Simulation summary

## Ti3C2P (space group P63/mmc), (20-21) surface
r²SCAN results
E_surf: 2.0 J/m^2

## Ba2YAgO4 (space group P4/mmm)
r²SCAN results
formation energy from the elements: -2.6 eV atom⁻¹

## WScN3 (space group R3c, rhombohedral)
r²SCAN results
CB to CB+1 separation ΔE at the CBM k-point: 0.41 eV
minimum energy spacing between the highest and second-highest valence bands near the band edge: 0.00 eV
smallest principal effective mass of holes: 1.70 mₑ
mh* along the heaviest direction: 1.84 mₑ
abs(Ev↑ − Ev↓): 0.00 eV
splitting between the top two valence bands at the VBM: 0.15 eV

## Al2MgSiN4 (space group Pmn2_1, orthorhombic)
r²SCAN results
formation energy from the elements: -1.5 eV atom⁻¹

## InSiTe3 (space group P-31m, trigonal)
DD-r²SCANH with spin-orbit coupling results
calculated electronic band gap: 0.9 eV

## Pb4Tm10C3 (space group I4/mmm, tetragonal)
r²SCAN, with independent particles results
extinction coefficient κ of the film at a wavelength of 193 nm: 1.99
index of refraction of the film at 193 nm: 1.00

## yavapaiite-type BaSnP2O8(201) surface
r²SCAN+rVV10 results
E_surf: 0.9 J/m^2

## alpha-ZnP2O6 (space group C2/c)
Slack's formula on r²SCAN's elastic constants results
lattice thermal conductivity estimated with the Slack equation at room temperature: 4.3 W/m·K